{"compound": "orthorhombic Bi1 F5 N2", "space_group": "#71", "system": "under biaxial strain of -1.5% in the (100) plane", "method": "HSE06+D3", "longest distance from Bi to its first shell of neighbours [Å]": 2.138, "strain normal to the (100) plane [%]": 0.102}
{"compound": "orthorhombic As2 Bi1 Li12 P1", "space_group": "#44", "system": "-1.2% uniaxial deformation along [010]", "method": "r2SCAN", "longest distance from Bi to its first shell of neighbours [Å]": 2.936, "mean transverse strain [%]": 0.026}